First-principles data

Na$_2$PbCdCl$_6$ [R3]; r2SCAN meta-GGA; cell parameter a 6.991 angstrom; unit-cell parameter c 18.86 angstrom; theoretical density 3.610 g/cm³; average nearest-neighbor distance 2.691 angstrom; d$_{min}$(Na–first shell) 2.735 angstrom; distance from sodium to the furthest atom in its first coordination sphere 2.871 angstrom
WNi$_6$In [P4/mmm]; DFT (PBEsol); frequency of the lowest Γ-point optical mode (negative values denote imaginary frequencies) 113.1 cm^-1; ρ$_{ab}$ (phonon-limited, 300 K) 40.78 μΩ-cm; 300 K lattice-scattering resistivity along c 59.02 μΩ-cm; electron-phonon coupling constant λ 0.254; conduction-electron mean free path at room temperature 4.376 nm
CsLi$_2$Sb [R$\bar{3}$m]; DFT (PBEsol); theoretical density 3.574 g/cm³; average nearest-neighbor distance 2.941 angstrom; cell parameter a 4.773 angstrom; unit-cell parameter c 18.97 angstrom; average of the 6 shortest interatomic distances from the Sb site 2.771 angstrom
HfPtPd$_2$ [P4/mmm]; DFT-LDA; ΔE$_f$ -0.99 eV atom⁻¹